Calculated properties

formula, case, theory, remark, result
"Sr:HfO2 in the antipolar Pbca phase, 3.12 cation% Sr, with compensating V_O on 1.56% of O sites", "epitaxial constraint: polar phase (001), biaxial strain +3%, orientation of lowest energy for this phase, 1 SQS, Hf31SrO63", r2SCAN+rVV10, -, CN_eff(Sr) 6.3; mean bond length of strontium atoms 2.493 Å; CN_eff(Hf) 6.6; mean bond length of hafnium atoms 2.146 Å; CN_eff(O) 3.3; mean bond length of oxygen atoms 2.146 Å
"P42/nmc-phase Hf0.5Zr0.5O2 whose cation sites are 3.12% Sr and whose O sites are 1.56% vacant, the vacancies compensating the dopant", "epitaxial constraint: polar phase (001), biaxial strain 0%, orientation of lowest energy for this phase, 1 SQS, Zr16Hf15SrO63", r2SCAN+rVV10, "the tetragonal cell is distorted, and is tetragonal only on average", CN_eff(Sr) 7.4; mean bond length of strontium atoms 2.513 Å; CN_eff(Hf) 6.5; mean bond length of hafnium atoms 2.127 Å; CN_eff(Zr) 6.5; mean bond length of zirconium atoms 2.142 Å
Cd-doped SrTiO3 perovskite (1 Cd replacing Sr per 4 f.u.), "stress-free, space group Cm", r2SCAN+rVV10, not checked against measurements, CN_eff(Sr) 10.2; maximum strontium offset with respect to its site in the ideal structure 0.10 Å; avg. bond distance for Ti 1.955 Å; d_min of Ti bonds 1.900 Å; CN_eff(Ti) 5.9; maximum titanium offset with respect to its site in the ideal structure 0.08 Å
"(La, Al) co-doped Ruddlesden-Popper Sr3Ti2O7 (1 La on Sr sites and 1 Al on Ti sites per 2 formula units)", "lowest arrangement found, stress-free, space group Amm2", r2SCAN+rVV10, not checked against measurements, CN_eff(Sr) 10.0; maximum strontium offset with respect to its site in the ideal structure 0.05 Å; avg. bond distance for Ti 1.943 Å; d_min of Ti bonds 1.888 Å; CN_eff(Ti) 5.8; maximum titanium offset with respect to its site in the ideal structure 0.07 Å
perovskite SrTiO3 with 1 Ba for Sr in 4 formula units, "(001) film clamped to the lattice of LaNiO3, space group Cmm2", r2SCAN+rVV10, not checked against measurements; for one orientation of the dopants, CN_eff(Sr) 11.2; maximum strontium offset with respect to its site in the ideal structure 0.15 Å; avg. bond distance for Ti 1.913 Å; d_min of Ti bonds 1.831 Å; CN_eff(Ti) 5.4; maximum titanium offset with respect to its site in the ideal structure 0.22 Å
monoclinic (P21/c) ZrO2 with Sr on 6.25% of the cation sites and compensating vacancies on 3.12% of the O sites, "clamped to the polar phase's (001) plane at -2% biaxial strain, in its own lowest orientation, one quasi-random Zr30Sr2O62 cell", r2SCAN+rVV10, -, CN_eff(Sr) 5.5; mean bond length of strontium atoms 2.397 Å; CN_eff(Zr) 6.4; mean bond length of zirconium atoms 2.118 Å; CN_eff(O) 3.3; mean bond length of oxygen atoms 2.123 Å
"Sr:ZrO2 in the antipolar Pbca phase, 6.25 cation% Sr, with compensating V_O on 3.12% of O sites", "zero stress, one Zr30Sr2O62 special quasirandom structure (SQS)", r2SCAN+rVV10, -, CN_eff(Sr) 7.3; mean bond length of strontium atoms 2.529 Å; CN_eff(Zr) 6.6; mean bond length of zirconium atoms 2.139 Å; CN_eff(O) 3.3; mean bond length of oxygen atoms 2.142 Å
Ba-doped SrTiO3 perovskite (3 Ba replacing Sr per 4 f.u.), "lowest arrangement found, (111) film at +2% biaxial strain, space group Pm", r2SCAN+rVV10, not checked against measurements; for one orientation of the dopants, CN_eff(Sr) 11.4; maximum strontium offset with respect to its site in the ideal structure 0.18 Å; avg. bond distance for Ti 1.942 Å; d_min of Ti bonds 1.854 Å; CN_eff(Ti) 4.9; maximum titanium offset with respect to its site in the ideal structure 0.23 Å
perovskite SrTiO3 supercell of 4 formula units with 2 Sr replaced by Nd and another 1 Sr removed, "lowest in energy of the arrangements tried, relaxed to σij = 0, Cm space group", r2SCAN+rVV10, not checked against measurements, CN_eff(Sr) 10.1; maximum strontium offset with respect to its site in the ideal structure 0.08 Å; avg. bond distance for Ti 1.943 Å; d_min of Ti bonds 1.857 Å; CN_eff(Ti) 5.8; maximum titanium offset with respect to its site in the ideal structure 0.11 Å
Mg-doped SrTiO3 perovskite (1 Mg replacing Sr per 4 f.u.), "stress-free, space group Pm", r2SCAN+rVV10, not checked against measurements, CN_eff(Sr) 9.6; maximum strontium offset with respect to its site in the ideal structure 0.29 Å; avg. bond distance for Ti 1.926 Å; d_min of Ti bonds 1.789 Å; CN_eff(Ti) 5.2; maximum titanium offset with respect to its site in the ideal structure 0.27 Å